When Hg1 Pb4 Se5 [I4/mmm, no. 139] is calculated with PET-OMat-S (machine-learned potential) (remark: without LO-TO splitting), the ω_max(Γ) is 151 cm-1. When P1 Sn1 Te3 [P21/c, no. 14] is calculated with MACE-MPA-0 (machine-learned potential), the mean atomic volume is 32.7 A^3/atom. When Na2NiCoAs2 [P-4m2] (-2.25% biaxial strain in the (110) plane) is calculated with PET-OMat-S (machine-learned potential), the mean atomic volume is 17.7 A^3/atom. We ran PBE+D3(BJ) on Mo2 S2 Se1 Te1 [P3m1, no. 156] (-2.4% biaxial strain in the (0001) plane) and found that its theoretical min. direct gap is 0.851 eV. When L11 NiCu [R-3m, no. 166] (at 1.5 GPa) is calculated with DFT-PBE, the D(E) averaged from about 0.2 eV below to about 0.2 eV above EF is 0.912 states/eV per atom and the average electron speed at the Fermi level is 3.321 10⁵ m/s. We ran HSE06@PBE on ordered AlP0.5As0.5 [Cm, no. 8] (on the lattice of Ga2PAs) and found that its theoretical band gap is 2.10 eV. When S4 Sn3 Te4 Ti1 [C2/m, no. 12] is calculated with DFT-r2SCAN, the formation energy per atom is -0.49 eV/atom. When ordered Sn0.25Si0.75O2 [C2, no. 5] is calculated with SevenNet-l3i5 (machine-learned potential), the Hill shear modulus is 23.38 GPa and the Young's modulus (Voigt–Reuss–Hill average) is 41.50 GPa.